{"formula": "slab model of the monoclinic HfO2 (001) surface (P21/c, free-standing, 2 cation layers)", "case": "with 2 H2O taken up on each face per 26 Å² cell", "xc": "one-shot HSE06 on r2SCAN+rVV10 orbitals and geometries", "remark": "this method missed its lab check; sensitive to the arrangement of H; the k-mesh can miss a band edge", "E_vac − E_VBM(bulk) averaged over both surfaces [eV]": 7.03}